Simulation summary

With r2SCAN on HSE06 geometries, we obtain for C on O's site next to Nb on Hf's site in monoclinic HfO2 in P21/c (charge +2, spin 1/2, on the O site with 3 Hf at a mean 2.08 Å, about C1 symmetry, nucleus: O with 1 C at 1.40 Å, 1 Nb at 2.19 Å and 2 Hf at 2.23 to 2.24 Å, 1.4 Å from the atom with the most spin) (remark: in a test radical the isotropic part was over 25% off the all-electron value) an isotropic hyperfine interaction with the oxygen-17 nucleus of -20.4 MHz and an electron–nuclear dipolar coupling constant T for ¹⁷O (A∥ = A_iso + 2T) of -11.9 MHz.